{"formula": "Cl on the Al site at the coincidence interface between Al3Sc(111) and Ti-terminated TiN(111)", "case": "1 solute per 0.87 nm², 1:4 surface unit cell match, twist angle 0°, TiN strain -3.4% and -3.4%", "xc": "RPBE", "remark": "the same calculation in r2SCAN missed its lab check; an idealized interface, with no sites tried inside the TiN; the conductor would break within itself first", "Rice-Wang change in work of separation per solute atom, solute on the Al3Sc fracture surface (negative if embrittling) [eV]": -2.68}